Computed values

We ran PBEsol on r²SCAN+rVV10 geometries on a free-standing (011) film of 8 cation layers cut from polar orthorhombic (Pca21) HfO2 (polar axis c, with 3 HCl taken up on each face per 37 Å² cell) (remark: not checked against measurements) and found that its relative energy of the parent bulk polymorph, referenced to bulk monoclinic P21/c is 60.0 meV per cation. We ran one-shot HSE06 on r²SCAN+rVV10 orbitals and geometries on a free-standing (110) film of 8 cation layers cut from tetragonal (P42/nmc) Hf0.5Zr0.5O2 (indexed on a 3.6 × 3.6 × 5.2 Å cell, Hf and Zr in alternate planes, with 2 × (O replaced by 2 F) on each face per 26 Å² cell) (remark: not checked against measurements) and found that its relative energy of the parent bulk polymorph, referenced to bulk monoclinic P21/c is 125.9 meV per cation. We ran PBEsol on r²SCAN+rVV10 geometries on a free-standing (101) slab of polar orthorhombic (Pca21) ZrO<sub>2</sub> with 8 cation layers (P ∥ c, 3 × (O → 2 F) per face, 37 Å² cell) (remark: not checked against measurements) and found that its relative energy of the parent bulk polymorph, referenced to bulk monoclinic P21/c is 52.3 meV per cation.